Computed values

Crystal & Space group & Method & Result \\
\hline
SnV4O12 & R-3 & r2SCAN meta-GGA & stabilization energy due to electron self-trapping 0.51 eV; energy of the self-trapped electron level below the conduction band edge 1.10 eV; depth of the self-trapped electron level on V 1.10 eV \\
Ba3Sc4O9 & R-3m & r2SCAN+rVV10 & mass per unit volume 5.36 g/cm^3; formation energy ΔE_cp relative to the most competing phases -20 meV/atom; E_coh per atom 6.67 eV atom⁻¹ \\